[r²SCAN] Al3GaPAs3 (Cm), (010) biaxial strain, ε∥ = -1.5%, ε⊥ = 0 (remark: without LO-TO splitting): highest-frequency Γ mode without LO–TO splitting = 437 1/cm
[HSE06] Ag3Mg2Ca (P4/mmm) (remark: without LO-TO splitting): highest-frequency Γ mode without LO–TO splitting = 207 1/cm
[r²SCAN] Ru2NbTi (P4/mmm), [100]–[001] shear strain: +3.6% (remark: without LO-TO splitting): highest-frequency Γ mode without LO–TO splitting = 258 1/cm
[r²SCAN] Ga3InP2As2 (P3m1), at a pressure of 1 GPa (remark: without LO-TO splitting): highest-frequency Γ mode without LO–TO splitting = 376 1/cm